We ran DFT (PBEsol) on substitutional Ga on the Cu site in MnPtCu2 [I4/mmm, #139] (6.25% Ga doping) and found that its mean density of states in a window of roughly ±0.4 eV centred on EF is 0.410 states/eV per atom, its spin polarisation in the vicinity of the Fermi level is -17.03 %, its total spin magnetic moment of the cell is 32.4 μ_B and its highest spin moment of any atom is 3.670 μ_B.